Formula	Space group	System	Theory	Result
HgCdSe$_2$ (11-20)	P3m1, no. 156	6.6 Å thin film	DFT (PBE)	average nearest-neighbour interatomic distance 2.638 angstrom; slab thickness d between the centres of the outermost atoms 4.749 angstrom; shortest interatomic contact 2.602 angstrom
NbWS$_3$Se	P3m1, no. 156	-	PBE+D3(BJ)	E$_f$ -0.95 eV/atom